Calculated properties

Calculations on Si6GeC5 in P31m (+3% [1-100]/[0001] shear strain) with PBEsol yield a calculated band gap of 1.34 eV.